Simulation summary

- Nb2SrBaO6 (space group Fm-3m, #225): LDA (remark: doubtful: the cell and its end members may not have kept one structure) energy of mixing ΔE_mix (reference states: BaNbO3 and SrNbO3, both in space group Pm-3m) 2.766 meV/atom